Hf2Fe7 [C2/m, No. 12], neutral V_Fe center (site 1 of 3), 36-atom supercell
functional: r2SCAN
density of states within about 0.4 eV of the Fermi level: 0.652 states/eV per atom
spin polarisation near the Fermi level: -31.85 %
net spin moment of the cell: 60.84 μB
largest spin moment on one atom: 2.724 μB

Ba3Sr3Ir3Al2Ga [Cm, No. 8]
functional: LDA
density of states within about 0.4 eV of the Fermi level: 0.772 states/eV per atom

Nb2Cu3Al [P6_3/mmc, No. 194]
functional: HSE12s
density of states within about 0.4 eV of the Fermi level: 0.561 states/eV per atom
spin polarisation near the Fermi level: -48.12 %
largest spin moment on one atom: 0.745 μB

Mn2FePdNi8 [Amm2, No. 38], neutral V_Ni center (site 4 of 5), 24-atom supercell
functional: r2SCAN+rVV10
density of states within about 0.4 eV of the Fermi level: 0.619 states/eV per atom
spin polarisation near the Fermi level: -45.90 %
net spin moment of the cell: 31.85 μB
largest spin moment on one atom: 3.763 μB

ZrAu6Ag [C2/m, No. 12], neutral V_Au center (next to 2 Ag, 8 Au and 2 Zr), 32-atom supercell
functional: HSE06
density of states within about 0.4 eV of the Fermi level: 0.336 states/eV per atom

Co2AlSi2 [P-3m1]
functional: r2SCAN+rVV10
density of states within about 0.4 eV of the Fermi level: 0.315 states/eV per atom

Ti6CoGa2 [P-62m, No. 189], neutral H_i center, 27-atom supercell
functional: HSE06
density of states within about 0.4 eV of the Fermi level: 0.745 states/eV per atom

Rh3Pt [P6_3/mmc, No. 194], neutral Rh_Pt center, 24-atom supercell
functional: vdW-DF3-opt1
density of states within about 0.4 eV of the Fermi level: 1.799 states/eV per atom

Mo3Ru [Pm-3n, No. 223], neutral V_Ru center, 32-atom supercell
functional: TM
density of states within about 0.4 eV of the Fermi level: 1.058 states/eV per atom

Y2Ni4AuAs3 [P-4m2]
functional: r2SCAN+rVV10
density of states within about 0.4 eV of the Fermi level: 0.570 states/eV per atom

V3Cr3Mn2 [Pmmm], Co substituting for Cr (next to 2 Cr and 6 V), 1 in 12
functional: r2SCAN
remark: doubtful: the cells may be in different spin or electronic states, so their differences needn't come from the stated change
density of states within about 0.4 eV of the Fermi level: 0.484 states/eV per atom

Sc5Sb3S [P-31m, No. 162], Cl_S center, 1/6 substitution
functional: HSE06
density of states within about 0.4 eV of the Fermi level: 0.515 states/eV per atom

VRh3 [Pm-3m, No. 221], Si_Rh center, 1/24 substitution
functional: HSE06
density of states within about 0.4 eV of the Fermi level: 0.425 states/eV per atom

Cu3Sn [P6_3/mmc, No. 194], Au_Sn center, Au doping level: 25%
functional: r2SCAN+SOC
density of states within about 0.4 eV of the Fermi level: 0.278 states/eV per atom

Hf4S4SeTe3 [P3m1, No. 156], Nb_Hf center (next to 3 S and 3 Se), 1/12 substitution
functional: r2SCAN+D3(BJ)
density of states within about 0.4 eV of the Fermi level: 0.333 states/eV per atom

AlB2-type HfB2 [P6/mmm], Cr substituting for Hf, 1 in 8
functional: LDA
remark: doubtful
density of states within about 0.4 eV of the Fermi level: 0.212 states/eV per atom
net spin moment of the cell: 0.001 μB
largest spin moment on one atom: 0.000 μB

Pt2B [P6_3/mmc, No. 194], Hf_Pt center, Hf doping level: 25%
functional: HSE06
density of states within about 0.4 eV of the Fermi level: 0.485 states/eV per atom

Au7In6Sn2 [R3, No. 146], Ga_In center (11-fold site), 1/12 substitution
functional: r2SCAN
density of states within about 0.4 eV of the Fermi level: 0.373 states/eV per atom

Zr5Cu3 [P4/mmm, No. 123], neutral V_Zr center (site 3 of 3), 32-atom supercell
functional: HISS
density of states within about 0.4 eV of the Fermi level: 0.774 states/eV per atom

Nb2Mo2S7Se [P3m1], As substituting for S (site 1 of 7), 1 in 21
functional: BEEF-vdW
density of states within about 0.4 eV of the Fermi level: 0.403 states/eV per atom

UNI, 2D form
functional: N12
remark: doubtful
density of states within about 0.4 eV of the Fermi level: 1.339 states/eV per atom
spin polarisation near the Fermi level: 98.98 %

quadruple perovskite CaCu3Mn4O12, Sb_Mn center, 1/8 substitution
functional: PBEsol
remark: doubtful: the moment doesn't fit the electron count, so bands are partly filled on this k-mesh
density of states within about 0.4 eV of the Fermi level: 0.222 states/eV per atom
spin polarisation near the Fermi level: 31.22 %
net spin moment of the cell: 15.73 μB
largest spin moment on one atom: 2.400 μB

VPt3SSe7 [Pm], neutral Se vacancy (site 6 of 7), 24-atom cell
functional: N12
density of states within about 0.4 eV of the Fermi level: 0.329 states/eV per atom
spin polarisation near the Fermi level: 22.86 %
net spin moment of the cell: 2.139 μB
largest spin moment on one atom: 1.082 μB

Sr2AuGa4Ge3 [P-4m2, No. 115], Ag_Au center, 1/4 substitution
functional: HSE06
density of states within about 0.4 eV of the Fermi level: 0.274 states/eV per atom